HfTa2Nb3C6 [P4/mmm, tetragonal]; optPBE-vdW; mean atomic volume: 12 A^3/atom